Computed values

B2GP-PLYP-D3(BJ)//ωB97X-D3(BJ) run on gaseous TaH3⁻, quartet, anion of: tantalum trihydride (remark: the doublet is spin-contaminated, so the true gap may differ much) finished: electronic energy of the doublet relative to the quartet = 0.38 eV
B2GP-PLYP-D3(BJ)//ωB97X-D3(BJ) run on gaseous Rh(NMe2)⁺, quartet, cation of: (dimethylamido)rhodium (remark: the doublet is spin-contaminated, so the true gap may differ much; a ground state's spin is unsure) finished: electronic energy of the doublet relative to the quartet = 0.21 eV
r2SCAN-D4//ωB97X-D3(BJ) run on gaseous ReOCl⁺, quartet, cation of: chlorooxorhenium (remark: the doublet is spin-contaminated, so the true gap may differ much) finished: electronic energy of the doublet relative to the quartet = 0.39 eV
B2GP-PLYP-D3(BJ)//ωB97X-D3(BJ) run on gaseous CoCl⁻, quartet, anion of: cobalt monochloride (remark: the doublet is spin-contaminated, so the true gap may differ much) finished: electronic energy of the doublet relative to the quartet = 0.05 eV
B2GP-PLYP-D3(BJ)//ωB97X-D3(BJ) run on gaseous RhF6, name: rhodium hexafluoride (remark: the doublet is spin-contaminated, so the true gap may differ much) finished: electronic energy of the doublet relative to the quartet = 0.39 eV
B2GP-PLYP-D3(BJ)//ωB97X-D3(BJ) run on gaseous Ta(NMe2)⁺, quartet, cation of: (dimethylamido)tantalum (remark: the doublet is spin-contaminated, so the true gap may differ much; a ground state's spin is unsure) finished: electronic energy of the doublet relative to the quartet = 0.10 eV
r2SCAN-D4//ωB97X-D3(BJ) run on gaseous MoCl2(CO)⁻, quartet, anion of: carbonyldichloromolybdenum finished: electronic energy of the doublet relative to the quartet = 0.21 eV
ωB97M-V//ωB97X-D3(BJ) run on gaseous FeF(CO)3, name: tricarbonylfluoroiron (remark: a ground state's spin is unsure) finished: electronic energy of the doublet relative to the quartet = 0.16 eV
B2GP-PLYP-D3(BJ)//ωB97X-D3(BJ) run on gaseous OsCl3, name: osmium trichloride finished: electronic energy of the doublet relative to the quartet = 0.53 eV
r2SCAN-D4//ωB97X-D3(BJ) run on gaseous RhBr2, name: rhodium dibromide (remark: the doublet is spin-contaminated, so the true gap may differ much) finished: electronic energy of the doublet relative to the quartet = 0.26 eV
B2GP-PLYP-D3(BJ)//ωB97X-D3(BJ) run on gaseous ReO, name: rhenium monoxide (remark: the doublet is spin-contaminated, so the true gap may differ much; a ground state's spin is unsure; lacks the spin-orbit correction) finished: electronic energy of the doublet relative to the quartet = 0.04 eV
PBE0-D3(BJ)//ωB97X-D3(BJ) run on gaseous TiCpBr⁻, quartet, anion of: bromo(cyclopentadienyl)titanium (remark: the doublet is spin-contaminated, so the true gap may differ much; a ground state's spin is unsure) finished: electronic energy of the doublet relative to the quartet = 0.35 eV
r2SCAN-D4//ωB97X-D3(BJ) run on gaseous Rh(OH)⁺, quartet, cation of: hydroxorhodium (remark: the doublet is spin-contaminated, so the true gap may differ much; a ground state's spin is unsure) finished: electronic energy of the doublet relative to the quartet = 0.17 eV
B2GP-PLYP-D3(BJ)//ωB97X-D3(BJ) run on gaseous IrI3⁺, quartet, cation of: iridium triiodide (remark: a ground state's spin is unsure) finished: electronic energy of the doublet relative to the quartet = 0.13 eV
r2SCAN-D4//ωB97X-D3(BJ) run on gaseous MoCpH⁺, quartet, cation of: (cyclopentadienyl)hydridomolybdenum finished: electronic energy of the doublet relative to the quartet = 0.30 eV
B2GP-PLYP-D3(BJ)//ωB97X-D3(BJ) run on gaseous MoCp(OMe)⁺, quartet, cation of: (cyclopentadienyl)(methoxo)molybdenum (remark: the doublet is spin-contaminated, so the true gap may differ much) finished: electronic energy of the doublet relative to the quartet = 0.49 eV
PBE0-D3(BJ)//ωB97X-D3(BJ) run on gaseous Mo(dmae)2⁺, quartet, cation of: bis(2-dimethylaminoethoxo)molybdenum (remark: the doublet is spin-contaminated, so the true gap may differ much) finished: electronic energy of the doublet relative to the quartet = 0.61 eV
r2SCAN-D4//ωB97X-D3(BJ) run on gaseous RuCl2(OH), name: dichloro(hydroxo)ruthenium (remark: a ground state's spin is unsure) finished: electronic energy of the doublet relative to the quartet = 0.26 eV
PBE0-D3(BJ)//ωB97X-D3(BJ) run on gaseous Ru(O2CH), name: (formato)ruthenium (remark: the doublet is spin-contaminated, so the true gap may differ much) finished: electronic energy of the doublet relative to the quartet = 0.49 eV